Crystal, Space group, Method, Remark, Result
TaSrNO₂, "Pmc2₁, No. 26", MACE-MPA-0 (machine-learned potential), -, Voigt–Reuss–Hill shear modulus 84.91 GPa; Young's modulus E in the Hill approximation 212.7 GPa; isotropic Poisson ratio (VRH) 0.253; polycrystalline longitudinal sound velocity 5.774 km/s; polycrystalline transverse sound velocity 3.322 km/s; elastic Debye temperature θD 460.4 K
BaRbBr₃, "Pmmn, No. 59", PBEsol+D3(BJ), -, Voigt–Reuss–Hill shear modulus 7.31 GPa; Young's modulus E in the Hill approximation 19.55 GPa; isotropic Poisson ratio (VRH) 0.337; polycrystalline longitudinal sound velocity 2.655 km/s; polycrystalline transverse sound velocity 1.317 km/s
WPd8, I4/mmm, EAM (force field), -, Voigt–Reuss–Hill shear modulus 39.07 GPa; Young's modulus E in the Hill approximation 108.7 GPa; second-order elastic constant C11 246.9 GPa; second-order elastic constant C12 109.1 GPa; second-order elastic constant C13 150.6 GPa; second-order elastic constant C33 188.2 GPa
full-Heusler AuBa₂Sb, -, DFT (r2SCAN), -, Voigt–Reuss–Hill shear modulus 18.25 GPa; Young's modulus E in the Hill approximation 46.52 GPa; isotropic Poisson ratio (VRH) 0.275; polycrystalline longitudinal sound velocity 2.903 km/s; polycrystalline transverse sound velocity 1.617 km/s; elastic Debye temperature θD 163.4 K
Ni₂PdCoFe₄, "I4mm, No. 107", PET-OMat-S (machine-learned potential), -, Voigt–Reuss–Hill shear modulus 68.39 GPa; Young's modulus E in the Hill approximation 179.8 GPa; second-order elastic constant C11 192.6 GPa; second-order elastic constant C12 125.5 GPa; second-order elastic constant C13 148.7 GPa; second-order elastic constant C33 255.5 GPa
MoNbSi, "Pnma, No. 62", PET-MAD-S 1.6 (machine-learned potential), -, Voigt–Reuss–Hill shear modulus 105.7 GPa; Young's modulus E in the Hill approximation 267.3 GPa; isotropic Poisson ratio (VRH) 0.264; polycrystalline longitudinal sound velocity 6.532 km/s; polycrystalline transverse sound velocity 3.696 km/s; elastic Debye temperature θD 490.6 K
Bi₃Au₈In₄Sb, "Fmm2, No. 42", PET-OMat-S (machine-learned potential), -, Voigt–Reuss–Hill shear modulus 14.43 GPa; Young's modulus E in the Hill approximation 40.34 GPa; maximum phonon frequency at Γ (simulation cell) 156.3 cm⁻¹; mixing energy relative to InAu₂Bi and InAu₂Sb in the Pmma structure -1.586 meV atom⁻¹; isotropic Poisson ratio (VRH) 0.398; polycrystalline longitudinal sound velocity 2.702 km/s
Al₃Cu₃Ni₃Nb₂Ti, "Imm2, No. 44", MACE-MPA-0 (machine-learned potential), -, Voigt–Reuss–Hill shear modulus 55.65 GPa; Young's modulus E in the Hill approximation 150.1 GPa; maximum phonon frequency at Γ (simulation cell) 303.3 cm⁻¹; mixing energy relative to TiNiCuAl and NbNiCuAl in the F4̄3m structure -2.227 meV atom⁻¹; isotropic Poisson ratio (VRH) 0.349; polycrystalline longitudinal sound velocity 5.878 km/s
Zr4MoGa3, I4/mcm, MACE-MPA-0 (machine-learned potential), -, Voigt–Reuss–Hill shear modulus 58.76 GPa; Young's modulus E in the Hill approximation 149.7 GPa; second-order elastic constant C11 191.5 GPa; second-order elastic constant C12 77.10 GPa; second-order elastic constant C13 59.72 GPa; second-order elastic constant C33 215.8 GPa
Cu4Sn3Bi, Pmm2, MACE-MPA-0 (machine-learned potential), -, Voigt–Reuss–Hill shear modulus 21.78 GPa; Young's modulus E in the Hill approximation 58.87 GPa; isotropic Poisson ratio (VRH) 0.351; polycrystalline longitudinal sound velocity 3.345 km/s; polycrystalline transverse sound velocity 1.601 km/s; elastic Debye temperature θD 197.4 K
Tl5In3C6, Pm, PET-MAD-S 1.6 (machine-learned potential), -, Voigt–Reuss–Hill shear modulus 40.38 GPa; Young's modulus E in the Hill approximation 104.0 GPa; maximum phonon frequency at Γ (simulation cell) 601.2 cm⁻¹; isotropic Poisson ratio (VRH) 0.288; polycrystalline longitudinal sound velocity 3.833 km/s; polycrystalline transverse sound velocity 2.092 km/s
AuAgK₂S₂, "Amm2, No. 38", DFT (PBEsol), -, Voigt–Reuss–Hill shear modulus 19.46 GPa; Young's modulus E in the Hill approximation 47.68 GPa; isotropic Poisson ratio (VRH) 0.225; polycrystalline longitudinal sound velocity 3.294 km/s; polycrystalline transverse sound velocity 1.962 km/s; elastic Debye temperature θD 222.7 K
Cs3KAg2As2, Pm, hybrid DFT (HSE06), -, Voigt–Reuss–Hill shear modulus 6.61 GPa; Young's modulus E in the Hill approximation 17.55 GPa; isotropic Poisson ratio (VRH) 0.327; polycrystalline longitudinal sound velocity 2.363 km/s; polycrystalline transverse sound velocity 1.197 km/s; elastic Debye temperature θD 120.8 K
MoTa₂Ti₆, "P3̄, No. 147", EAM (force field), doubtful, Voigt–Reuss–Hill shear modulus 44.17 GPa; Young's modulus E in the Hill approximation 118.8 GPa; second-order elastic constant C11 212.7 GPa; second-order elastic constant C12 91.13 GPa; second-order elastic constant C13 72.25 GPa; second-order elastic constant C33 253.4 GPa
ordered Sn₀.₄Ge₀.₂Si₀.₄, "C2/m, No. 12", MACE-MPA-0 (machine-learned potential), -, Voigt–Reuss–Hill shear modulus 22.50 GPa; Young's modulus E in the Hill approximation 59.87 GPa; isotropic Poisson ratio (VRH) 0.330; empirically predicted hardness HV 3.398 GPa; polycrystalline longitudinal sound velocity 4.382 km/s; polycrystalline transverse sound velocity 2.205 km/s
Ag2Al2STe3, C2, hybrid DFT (HSE06), -, Voigt–Reuss–Hill shear modulus 18.45 GPa; Young's modulus E in the Hill approximation 49.04 GPa; isotropic Poisson ratio (VRH) 0.329; polycrystalline longitudinal sound velocity 3.788 km/s; polycrystalline transverse sound velocity 1.912 km/s; elastic Debye temperature θD 209.8 K